Ti5O2 [C2/m] was studied in DFT (r2SCAN), where its bulk modulus equals 179 GPa.